{"formula": "Be₄Te₃Se", "sg": "P4̄3m, #215", "case": "temperature: 300, carriers: electrons, doping: 19", "xc": "AMSET, without screening, in r²SCAN with spin-orbit coupling", "AMSET electron drift mobility at room temperature [cm²/(V s)]": 384, "Seebeck coefficient calculated with AMSET at room temperature and an electron concentration of 10¹⁹ cm⁻³ [uV/K]": -251, "(S²σ)_max (n-type, T = 300 K, AMSET) [μW/(cm K²)]": 13.5}